DFT results

Formula  Space group  Theory  Bulk modulus [GPa]
LaCuMg₂Se₄  #63  r2SCAN  67
CaPdIn₄  #63  r2SCAN  61